RPA@PBEsol//r2SCAN+rVV10 predicts that the reaction HCl(g) → HCl(surface, split or whole) on Ge(110), with one H on each top Ge atom, after adsorbing 2.9 HCl per nm² (1.36 nm² cell) (remark: r2SCAN+rVV10 missed its lab check on metals; a rebuilt layer, which a real surface needn't reach) has a coverage-averaged reaction energy, 0 → this coverage of -0.15 eV.
RPBE//r2SCAN+rVV10 gives the reaction 1/2 Br2(g) → Br(surface) on initially bare Ru(10-10), after adsorbing 2.2 Br per nm² (0.92 nm² cell) (remark: r2SCAN+rVV10 missed its lab check; its electronic state is in doubt; r2SCAN+rVV10's magnetism here may be an artefact) a coverage-averaged reaction energy, 0 → this coverage of -2.06 eV and a mean ΔE$_{rxn}$ from 1.1 nm⁻² up to this coverage of -2.05 eV.
r2SCAN+rVV10 predicts that the reaction HBr(g) → HBr(surface, split or whole) on HBr-covered rutile SnO$_2$(110) (2.3 HBr/nm², initially bare) (cell area 1.29 nm²) (remark: not checked against measurements; sensitive to the slab's thickness) has a coverage-averaged reaction energy, 0 → this coverage of -2.59 eV and a mean ΔE$_{rxn}$ from 1.6 nm⁻² up to this coverage of -2.49 eV.
HSE06//r2SCAN+rVV10 predicts that the reaction O(surface) + 2 HCl(g) → 2 Cl(surface) + H2O(g) on initially bare tetragonal SrTiO3(001), TiO2-ended, after replacing 5.0 O per nm² by 2 Cl each (1.21 nm² cell) (remark: not checked against measurements; a rebuilt layer, which a real surface needn't reach) has a coverage-averaged reaction energy, 0 → this coverage of -1.42 eV and a mean ΔE$_{rxn}$ from 2.5 nm⁻² up to this coverage of -1.13 eV.
rev-vdW-DF2//r2SCAN+rVV10 predicts that the reaction O(surface) + Cl2(g) → 2 Cl(surface) + 1/2 O2(g) on initially clean α-Al$_2$O$_3$(0001) surface with 2.9 O atoms per nm² each replaced by 2 Cl (cell area 1.37 nm²) (remark: not checked against measurements; a rebuilt layer, which a real surface needn't reach) has a coverage-averaged reaction energy, 0 → this coverage of -0.93 eV.
RPBE//r2SCAN+rVV10 predicts that the reaction O(surface) + Br2(g) → 2 Br(surface) + 1/2 O2(g) on hexagonal La$_2$O$_3$(0001), initially bare, with 1.7 O per nm² each replaced by 2 Br (cell area 1.20 nm²) (remark: not checked against measurements) has a coverage-averaged reaction energy, 0 → this coverage of -0.50 eV.
RPBE//r2SCAN+rVV10 gives the reaction 1/2 I2(g) → I(surface) on iridium (100) surface, bare before adsorption, with 13.6 × 10¹⁴ I atoms/cm² adsorbed (cell area 1.18 nm²) (remark: r2SCAN+rVV10 missed its lab check; a rebuilt layer, which a real surface needn't reach) a coverage-averaged reaction energy, 0 → this coverage of -0.49 eV and a mean ΔE$_{rxn}$ from 10.2 nm⁻² up to this coverage of 0.32 eV.
rev-vdW-DF2//r2SCAN+rVV10 gives the reaction O(surface) + 2 HF(g) → 2 F(surface) + H2O(g) on fluorinated anatase TiO$_2$(101) with 5.2 terminal and 5.2 bridge-bonded F/nm², after 2:1 F-for-O substitution at 3.4 O/nm² (cell area 1.16 nm²) (remark: not checked against measurements; a rebuilt layer, which a real surface needn't reach) a coverage-averaged reaction energy, 0 → this coverage of -0.69 eV and a mean ΔE$_{rxn}$ from 2.6 nm⁻² up to this coverage of -0.74 eV.
r2SCAN+rVV10 predicts that the reaction 1/2 Br2(g) → Br(surface) on niobium (110) surface, bare before adsorption, with 9.8 × 10¹⁴ Br atoms/cm² adsorbed (cell area 0.92 nm²) (remark: this method missed its lab check) has a coverage-averaged reaction energy, 0 → this coverage of -2.86 eV and a mean ΔE$_{rxn}$ from 6.5 nm⁻² up to this coverage of -1.80 eV.
HSE06//r2SCAN+rVV10 gives the reaction O(surface) + F2(g) → 2 F(surface) + 1/2 O2(g) on α-quartz SiO2(0001) with 9.7 F per nm², after replacing 2.1 O per nm² by 2 F each (1.44 nm² cell) (remark: not checked against measurements) a coverage-averaged reaction energy, 0 → this coverage of -3.87 eV.
r2SCAN+rVV10 gives the reaction F(g) → F(surface) on TiSi$_2$(C54)(001), rearranged from the bare surface, at 11.5 adsorbed F per nm² (cell area 1.57 nm²) (remark: not checked against measurements; a rebuilt layer, which a real surface needn't reach) a coverage-averaged reaction energy, 0 → this coverage of -5.29 eV.
RPBE//r2SCAN+rVV10 predicts that the reaction O(g) → O(surface) on silver (100) surface, bare before adsorption, with 12.0 × 10¹⁴ O atoms/cm² adsorbed (cell area 1.33 nm²) (remark: r2SCAN+rVV10 missed its lab check; a rebuilt layer, which a real surface needn't reach) has a coverage-averaged reaction energy, 0 → this coverage of -2.94 eV.
rev-vdW-DF2//r2SCAN+rVV10 predicts that the reaction NH3(g) → N(surface) + 3/2 H2(g) on initially bare NiSi(010), in the setting Pnma, whose b is the shortest axis, after adsorbing 3.5 N per nm² (1.13 nm² cell) (remark: not checked against measurements; a rebuilt layer, which a real surface needn't reach; the starting surface has a lower form) has a coverage-averaged reaction energy, 0 → this coverage of -0.19 eV.
rev-vdW-DF2//r2SCAN+rVV10 gives the reaction 1/2 F2(g) → F(surface) on Si(111), with one F on each top Si atom, after adsorbing 10.4 F per nm² (1.15 nm² cell) (remark: r2SCAN+rVV10 missed its lab check on metals; a rebuilt layer, which a real surface needn't reach) a coverage-averaged reaction energy, 0 → this coverage of -3.84 eV and a mean ΔE$_{rxn}$ from 6.9 nm⁻² up to this coverage of -4.05 eV.
r2SCAN+rVV10 gives the reaction H2S(g) → S(surface) + H2(g) on initially bare Au(100), after adsorbing 11.9 S per nm² (1.34 nm² cell) (remark: this method missed its lab check; a rebuilt layer, which a real surface needn't reach) a coverage-averaged reaction energy, 0 → this coverage of -0.13 eV.
HSE06//r2SCAN+rVV10 gives the reaction HCl(g) → HCl(surface, split or whole) on hydroxylated MgO (111) facet (initially 13.1 bridging OH/nm²) at a surface uptake of 6.6 HCl/nm² (cell area 0.92 nm²) (remark: not checked against measurements; a rebuilt layer, which a real surface needn't reach) a coverage-averaged reaction energy, 0 → this coverage of -0.67 eV and a mean ΔE$_{rxn}$ from 4.4 nm⁻² up to this coverage of -0.69 eV.
RPBE//r2SCAN+rVV10 gives the reaction 1/2 Cl2(g) → Cl(surface) on palladium (111) surface, bare before adsorption, with 7.6 × 10¹⁴ Cl atoms/cm² adsorbed (cell area 0.79 nm²) (remark: r2SCAN+rVV10 missed its lab check; its electronic state is in doubt; r2SCAN+rVV10's magnetism here may be an artefact) a coverage-averaged reaction energy, 0 → this coverage of -0.89 eV and a mean ΔE$_{rxn}$ from 5.1 nm⁻² up to this coverage of -0.20 eV.
r2SCAN+rVV10 gives the reaction HCl(g) → HCl(surface, split or whole) on initially bare 4H-SiC(11-20), after adsorbing 7.5 HCl per nm² (1.07 nm² cell) (remark: this method missed its lab check on metals) a coverage-averaged reaction energy, 0 → this coverage of -3.49 eV and a mean ΔE$_{rxn}$ from 3.7 nm⁻² up to this coverage of -3.39 eV.
RPBE//r2SCAN+rVV10 predicts that the reaction O(g) → O(surface) on initially bare GaAs(110), after adsorbing 13.3 O per nm² (1.35 nm² cell) (remark: r2SCAN+rVV10 missed its lab check on metals; a rebuilt layer, which a real surface needn't reach) has a coverage-averaged reaction energy, 0 → this coverage of -4.97 eV.
RPBE//r2SCAN+rVV10 gives the reaction 1/2 O2(g) → O(surface) on ZrN(100) surface carrying 7.2 adsorbed oxygen atoms per nm², with no adsorbates beforehand (cell area 0.84 nm²) (remark: not checked against measurements; a rebuilt layer, which a real surface needn't reach; the slab may be too thin) a coverage-averaged reaction energy, 0 → this coverage of -3.72 eV and a mean ΔE$_{rxn}$ from 4.8 nm⁻² up to this coverage of -3.67 eV.
r2SCAN+rVV10 gives the reaction HI(g) → I(surface) + 1/2 H2(g) on initially bare Al(100), after adsorbing 9.4 I per nm² (1.27 nm² cell) (remark: this method missed its lab check; a rebuilt layer, which a real surface needn't reach) a coverage-averaged reaction energy, 0 → this coverage of -1.40 eV.
r2SCAN+rVV10 gives the reaction O(surface) + H2S(g) → S(surface) + H2O(g) on rearranged form of bare monoclinic ZrO2(001), after replacing 2.8 O per nm² by S (cell area 1.07 nm²) (remark: not checked against measurements) a coverage-averaged reaction energy, 0 → this coverage of -0.30 eV and a mean ΔE$_{rxn}$ from 0.9 nm⁻² up to this coverage of -0.26 eV.
RPBE//r2SCAN+rVV10 predicts that the reaction O(surface) + 2 HCl(g) → 2 Cl(surface) + H2O(g) on Cl-substituted rutile GeO$_2$(110) (initially bare, 1.9 O/nm² replaced, 2 Cl per O) (cell area 1.07 nm²) (remark: not checked against measurements; sensitive to the slab's thickness) has a coverage-averaged reaction energy, 0 → this coverage of -0.42 eV and a mean ΔE$_{rxn}$ from 0.9 nm⁻² up to this coverage of -0.40 eV.
HSE06//r2SCAN+rVV10 gives the reaction NH2(surface) + 1/2 Br2(g) → Br(surface) + 1/2 N2(g) + H2(g) on GaN(10-10) with 1.0 × 10¹⁴ NH$_2$ cm⁻² replaced by Br, starting from one NH$_2$ per top Ga and one H per top N (cell area 0.99 nm²) (remark: not checked against measurements) a coverage-averaged reaction energy, 0 → this coverage of -0.62 eV.